Si(100)-(2×1), with one H on each dimer atom, ordered monolayer of the alkene C8H7F9 (Si-H* + R-CH=CH2 → Si-CH2CH2R*, R = 1H,1H,2H,2H-perfluorohexyl) by r²SCAN+rVV10 on rev-vdW-DF2 geometries (remark: not checked against measurements; a small difference, which magnifies errors) → reaction energy ΔEr per molecule inserted into the monolayer (from 2.26 to 3.38 molecules/nm², negative if downhill) -2.1 eV
amorphous Al2O3 between Pt(111) electrodes, model's 2 Al atoms bonded to three O and one Pt in the amorphous Al2O3 in a stack by PBEsol on r²SCAN geometries (remark: atoms' shifts narrowly missed their lab check; one small model of the interface; the shift's zero is unsure by a few tenths of an eV; the frozen core made Al's shifts 12% off in test molecules) → mean Al 2p initial-state CLS with respect to the average line position 3–5.5 Å from the metal in a-Al2O3 -0.10 eV, lower end of the range of initial-state Al 2p XPS shifts relative to the mean line 3 to 5.5 Å away from the metal in amorphous Al2O3 -0.32 eV, maximum initial-state contribution to the Al 2p binding-energy shift, measured from the mean line 3 to 5.5 Å into the amorphous Al2O3 from the metal 0.13 eV
adsorbate-free Ir (111) facet, Si atom (in SiH; bonded to H, and to 3 Ir of the surface) of reacted SiH4 (split into SiH (on Ir) and 3 × H (on Ir)), areal coverage of 0.98 per square nanometer by RPBE ΔSCF on r²SCAN+rVV10 geometries (remark: not checked against measurements; other products may be lower) → Si 2p3/2 binding energy shift relative to Si bonded to 4 H in gas-phase SiH4, with the work function of the adsorbate-free surface added -1.87 eV
bare monoclinic HfO2(-111), ordered monolayer of the phosphonic acid C12H27O3P (R-PO(OH)2 → RPO3H* + H*, R = dodecyl, H* on a surface anion), 4.58 molecules per nm², 2 per cell by rev-vdW-DF2 (remark: this kind of calculation missed its lab check; a proton has passed between the heads, so the equation gives their average form) → z_max(molecules) − z_max(uncoated surface), excluding H atoms 14.8 angstrom
HBr-mediated In–P bond scission in the InP model cluster In(OH)2(H2O)-PH2 in water, 3 extra explicit H2O, [preassociated etchant] = 1 M, via initial coordination of the entering group to the metal by LC-ωPBE-D3(BJ)/SMD//B3LYP-D4 (remark: this method missed its lab check; includes the metal's uptake of water; the metal may hold too few waters) → complexation free energy at 25 °C (reactant complex minus separated reactants) -49.1 kJ mol⁻¹, ΔG_TS1 relative to the sum of the isolated reactants (In–Br bond making, T = 25 °C) -31.1 kJ mol⁻¹, Gibbs free energy change from the separated reactants to the bond-intact intermediate bearing a new non-water ligand on the metal center at 25 °C -61.0 kJ mol⁻¹, Gibbs energy of the second transition state relative to the separated reactants (In-O forms, In-P breaks and H transfer, 25 °C) 61.1 kJ/mol, free energy of the product complex with respect to the isolated reactants at 25 °C -41.0 kJ mol⁻¹
isolated neutral Te–Bi diatomic system, state: lowest found, energy reference: free atoms by scalar-relativistic LDA (remark: not checked against measurements; lacks spin-orbit coupling, which matters here) → interaction energy ΔE_int at 1.2 Å 157.4 eV, interaction energy ΔE_int at 1.3 Å 103.6 eV, interaction energy ΔE_int at 1.4 Å 68.70 eV, interaction energy ΔE_int at 1.5 Å 45.48 eV, interaction energy ΔE_int at 1.6 Å 29.71 eV, interaction energy ΔE_int at 1.8 Å 11.25 eV
amorphous Si2N2O slab bearing NH2 (1.7 nm⁻²), OH (3.4 nm⁻²) and NH (3.4 nm⁻²), reaction N-H* + Hf(NEtMe)4 → N-Hf(NEtMe)3* + HNEtMe (Hf(NEtMe)4 = tetrakis(ethylmethylamido)hafnium), 1.18 nm² periodic slab model by optB88-vdW//r²SCAN+rVV10 (remark: not checked against measurements; its edge-sharing tetrahedra may be unusually reactive; one patch of a glass that a learned potential made; the gaseous product is hardly bound there; the slab has a lower form) → reaction energy with the products still adsorbed, referenced to the separated reactants -1.23 eV
amorphous In-Ga-Zn-O (In:Ga:Zn = 5:1:6), O atom (bonded to 2 In and 2 Zn at 2.01 to 2.22 Å), undefected host, quenched structure no. 2 by LAK on r²SCAN geometries (remark: such values missed their lab check; a learned potential made the glass) → ¹⁷O quadrupole coupling constant (C_Q) -2.21 MHz
CH3I adsorbed on the Si-terminated NbSi2(10-12) surface by rev-vdW-DF2 → shortest adsorbate-to-substrate I–Nb bond distance 2.95 angstrom, C–H bond length in the adsorbate 1.09 angstrom, C–I bond length in the adsorbate 2.19 angstrom
amorphous In-Ga-Zn-O (In:Ga:Zn = 10:1:1), O atom (neighbours In at 2.08 Å (which has 5 O), In at 2.20 Å (5 O), In at 2.27 Å (6 O)), undefected host, quenched structure no. 1 by LAK ΔSCF on r²SCAN geometries (remark: not checked against measurements; a learned potential made the glass) → O 1s core-level binding energy shift relative to the O average in the defect-free film -0.16 eV
bare (0001) face of ruthenium, reaction HfCl4 → HfCl3* + Cl* at a full inhibitor layer of trimethylamine (bound by NMe3 → C3H8N* + ½ H2; 3.2 per nm²), less one molecule per cell,, 1.57 nm² slab cell, gas phase at 10 Pa by transition-state theory on r²SCAN+rVV10 (remark: not checked against measurements; the product can fall back, so it assumes a further step that takes 1 s; with estimated vibrations) → base-10 logarithm of the per-site net rate in s⁻¹ at 150 °C, assuming no competing reactions -1.4, base-10 logarithm of the per-site net rate in s⁻¹ at 250 °C, assuming no competing reactions -1.1, base-10 logarithm of the per-site net rate in s⁻¹ at 350 °C, assuming no competing reactions -0.8
Ru self-diffusion along the coincidence interface of Ru(0001) with Ta-terminated WC-type TaN(0001), 16:13 surface unit cells, twist angle 13.9°, in-plane strain in TaN of 2.2% and 2.2% by r2SCAN (remark: this method missed its lab check; an idealized interface) → v_Ru migration energy, [2-1-10] direction 2.33 eV, v_Ru migration energy, [01-10] direction 2.33 eV, Em of the Ru self-interstitial along [2-1-10] 1.38 eV, Em of the Ru self-interstitial along [01-10] 1.38 eV
reaction acac* → CH3C(CH)O* + CH3CO* on Cu(111), acac: acetylacetonate by harmonic transition-state theory on RPBE//rev-vdW-DF2 → log10(kf/s⁻¹) at 200 °C -3.1, log10(kf/s⁻¹) at 300 °C -0.4, log10(kf/s⁻¹) at 400 °C 1.4, log₁₀(k_−1/s⁻¹), reverse step, per site with θ = 1 for each reacting adsorbate, T = 300 °C 7.6
surface reaction Ir(CH2CHCH2)(CO)2_ads → Ir(CH2CHCH2)(CO)_ads + CO_ads at the Al/Ir-terminated (110) surface of IrAl by RPBE//rev-vdW-DF2 → ETS − EIS, with the adsorbed reactant as initial state 0.20 eV
hydroxylated α-Al2O3(0001), with 15.3 bridging OH per nm², band of the O-C stretch of CH3 bonded to O (the lower in wavenumber of 2 such; 2 modes per cell) at the reacting site after the step O-H* + Hf(OMe)4 → O-Hf(OMe)3* + MeOH, 1.4 nm² cell by rev-vdW-DF2 (remark: not checked against measurements; the product may have lower forms) → out-of-plane IR intensity per cell 58 km/mol
wurtzite aluminum nitride, Al-site Ce, defect charge of +1 by PBEsol → d(Ce–N) for the 3 closest N atoms 2.14 angstrom, Ce–N stretching force constant for the 3 nearest N neighbors 10.6 eV/Å², separation between cerium and its 4th closest neighboring nitrogen atom 2.22 angstrom, bond-stretching force constant k between Ce and its 4th closest N atom 7.7 eV/Å²
gas-phase dissociative ionization e⁻ + MnCp(NH2) → MnCp⁺ + NH2 + 2 e⁻ by PBE0-D3(BJ)//ωB97X-D3(BJ) (remark: not checked against measurements) → thermochemical threshold at 0 K 9.89 eV
α-cristobalite SiO2(101) surface with 4.9 single silanols/nm², etch step (*O)3SiF + H2O(g) + H2O(g) → (*O)2SiF(OH) + *OH + H2O(g) (H2O breaking the Si-O back bond, with a second H2O as the proton's relay), lateral cell size: 1.63 nm² by rev-vdW-DF2//r²SCAN+rVV10 (remark: r2SCAN+rVV10 missed its lab check on barriers) → forward barrier from the adsorbed state 1.34 eV, transition state energy ETS referenced to the free reactants 0.20 eV, backward activation energy Ea,b (adsorbed products as reference) 0.23 eV
InGaZnO4 (amorphous, quench rate = 3 K/ps), O atom (of a hydroxyl; neighbours In at 2.13 Å (which has 6 O), Zn at 2.29 Å (5 O), In at 2.35 Å (6 O); H at 1.002 Å; 1.0 Å from the defect) at interstitial H (charge -1; as a hydroxyl; nearest metals Ga at 2.4 Å, Zn at 2.6 Å, Ga at 2.6 Å, In at 2.7 Å and In at 2.9 Å) by LAK ΔSCF on r²SCAN geometries (remark: a learned potential made the glass; metals trap two of the electrons, and in HSE06 such forms are almost never as stable as charge +1; includes a lasting rearrangement of the glass; without the cell's charged background, about 0.2 eV higher per unit of positive charge) → O 1s core-level binding energy shift relative to the O average in the defect-free film 0.48 eV
3C-SiC (F-43m), Pd on C's site by DD-RSH-CAM → minimum Pd–Si interatomic distance in charge state +2 2.22 angstrom, off-centre displacement of the Pd atom at charge +2 0.00 angstrom, minimum Pd–Si interatomic distance in charge state +1 2.25 angstrom, off-centre displacement of the Pd atom at charge +1 0.39 angstrom, minimum Pd–Si interatomic distance in charge state 0 2.26 angstrom, off-centre displacement of the Pd atom at charge 0 0.47 angstrom
an isolated pair of neutral Pd and Te atoms, lowest electronic state found, classical scattering by the repulsive part of the potential, by centre-of-mass energy by scalar-relativistic r²SCAN (remark: not checked against measurements) → cross section for momentum transfer at an energy of 100 eV 5.32 Å², cross section for momentum transfer at an energy of 300 eV 3.52 Å², cross section for momentum transfer at an energy of 1000 eV 1.98 Å², cross section for momentum transfer at an energy of 3000 eV 1.08 Å²
gas-phase reaction [ZnCl(OiPr)]2 → 2 ZnCl(OiPr) by a collision-limit estimate on CCSD(T)//PBE0-D3(BJ) (remark: not checked against measurements) → log10 k∞ (s⁻¹), upper bound, 200 °C -4.1, log10 k∞ (s⁻¹), upper bound, 300 °C 0.0, log10 k∞ (s⁻¹), upper bound, 400 °C 2.8
half-reaction [Fe(C6H4O2)(H2O)4]⁺(aq) + e⁻ → [Fe(C6H4O2)(H2O)4](aq), ligand, in any protonation state: catecholate by PBE0-D3(BJ)/SMD//B3LYP-D4 with 12 explicit outer waters (remark: the method's mean absolute error on like measurements is 0.19 V; a ligand is largely a radical, so the oxidation state is only formal) → E⁰ vs. standard hydrogen electrode 0.35 V
β-silicon nitride, Si-site Ir, spin-polarized, total moment 0 μB at charge state +1 and 1 μB at charge state 0 by HISS (remark: such values missed their lab check) → emission linewidth at 0 K for electron capture by the +1 charge state 0.54 eV, emission FWHM at 0 K for hole capture in charge state 0 0.52 eV